CsRbGeBr4 (I4mm), -1% biaxial strain in the (110) plane
functional: r2SCAN+D3(BJ)-ATM
lowest ω_opt(Γ) (< 0 if imaginary): -36.14 cm⁻¹

L10 NiFe (No. 123), +1.2% shear strain between [001] and [100]
functional: EAM (force field)
lowest ω_opt(Γ) (< 0 if imaginary): 199.0 cm⁻¹